We ran r2SCAN meta-GGA on a nearest-neighbor As$_\text{Te}$–Cl$_\text{Te}$ pair in cadmium telluride (defect charge of 0) and found that its Bader charge of one Cd atom 2.0 Å from the defect center is 0.56 e, its average Bader charge of 2 Cd atoms 3.5 Å from the defect center is 0.58 e, its average Bader charge of 2 Cd atoms 3.6 Å from the defect center is 0.69 e, its average Bader charge of 2 Te atoms 3.8 Å from the defect center is -0.59 e, its Cd QTAIM charge (single atom, 4.9 Å from the defect centre, lower-valued of 2 site types there) is 0.57 e and its Bader charge on a single Cd atom at 4.9 Å from the defect centre, the higher of 2 distinct values there is 0.69 e.